Computed values

[PBEsol] Be₂SbN₃ (Cmc2₁): electron effective mass m* = 0.28 mₑ
[SCAN] NaGaS₂ (I4̄2d): electron effective mass m* = 0.31 mₑ
[PBEsol+D3(BJ)] PbCd3S4 (Cc): electron effective mass m* = 0.38 mₑ
[HSE06] Sn₂BiNbO₆ (R3), +1.5% uniaxial strain along [11-20] (remark: doubtful): electron effective mass m* = 1.02 mₑ
[revTPSS] Ge₂TeS₃ (C2): electron effective mass m* = 0.45 mₑ
[OFR2] MgSn2Se2Te (Fmm2) (remark: doubtful): electron effective mass m* = 0.19 mₑ
[PBEsol] Cs₄RbCuO₂Se (P4/mmm): electron effective mass m* = 0.46 mₑ
[PBEsol+D3] SnMg₅Se₄Te₂ (P3m1): electron effective mass m* = 0.88 mₑ